[PBEsol ΔSCF on r2SCAN+rVV10 geometries] bare a-InGaZnO₄, surface O atom (bonded to 3 Zn, and to Ga of the adsorbate; 1.6 Å below the adsorbate-free surface's top heavy atom) beside intact adsorbed GaEt3, θ = 0.86 nm⁻² (remark: its lab check passed, but had no case like this; one small patch, and a learned potential made the glass; partly dissociated, with a bond stretched by over 18%; at best metastable, as a reacted form is lower): O 1s XPS binding energy referred to the vacuum level of the surface before adsorption and calibrated to a single measured peak = 536.51 eV, O 1s relative binding energy (substrate line set to zero) = 0.43 eV